Compound  Symmetry  Theory  Remark  Mixing enthalpy with respect to Cm Sn₃Si₄C₃ and Cm Ge₃Si₄C₃ [meV atom⁻¹]
C₃Ge₂Si₄Sn  Cm, #8  HSE06 hybrid DFT  doubtful: it includes the strain energy of another functional's geometry  4.230
Sn2GeSi4C3  Cm  DFT-LDA  doubtful: it includes the strain energy of another functional's geometry  -14.07